First-principles data

Compound; Space group; Theory; max abs(m) in Mn atomic spheres [μB]; max abs(m) in Cr atomic spheres [μB]
CrMnLa₂O₆; P1̄, No. 2; DFT-HSE06; 3.28; 2.43